Computed values

InSb5Te9 (#8) by HSE06+D3 -> lattice parameter a 20.63 angstrom, lattice parameter b 4.255 angstrom, unit-cell edge length c 14.10 angstrom, density 6.472 g cm⁻³, ⟨d_NN⟩ 2.978 angstrom, lattice angle β of the conventional cell 129.1 °
GeGa4Se7 (Pc), As substituting for Se (site 2 of 7), 1 in 28 by DFT (r2SCAN) -> lattice parameter a 7.589 angstrom, lattice parameter b 6.812 angstrom, unit-cell edge length c 13.04 angstrom, average distance from the impurity site to the 3 nearest atoms 2.432 angstrom, relative change in mean atomic volume 0.206 %
Mg11SbZn6S18 (#1) by hybrid DFT (HSE06) -> lattice parameter a 8.895 angstrom, lattice parameter b 8.897 angstrom, unit-cell edge length c 11.24 angstrom
CuPtF6 (#2), vanadium at the platinum position, on 1 of 6 sublattice sites by DFT (r2SCAN) (remark: doubtful: the run may have ended in a false, metastable or unconverged electronic or spin state) -> lattice parameter a 4.965 angstrom, lattice parameter b 4.954 angstrom, unit-cell edge length c 9.574 angstrom, average distance from the impurity site to the 6 nearest atoms 1.796 angstrom, relative change in mean atomic volume 0.348 %
ScPt3Al2 (#194) by DFT (r2SCAN) -> lattice parameter a 4.272 angstrom, unit-cell edge length c 12.11 angstrom
CaLaIr (#62), strontium at the calcium position, on 1 of 8 sublattice sites by DFT (r2SCAN) -> lattice parameter a 8.224 angstrom, lattice parameter b 4.491 angstrom, unit-cell edge length c 8.789 angstrom, average distance from the impurity site to the 13 nearest atoms 3.548 angstrom, relative change in mean atomic volume 0.944 %
A15 V3Sn (Pm-3n), Pd substituting for Sn, 1 in 8 by DFT (r2SCAN) -> lattice parameter a 4.916 angstrom, average distance from the impurity site to the 12 nearest atoms 2.703 angstrom, relative change in mean atomic volume -1.176 %
In6GaP7 (#146) by DFT (r2SCAN) -> lattice parameter a 10.92 angstrom, unit-cell edge length c 20.23 angstrom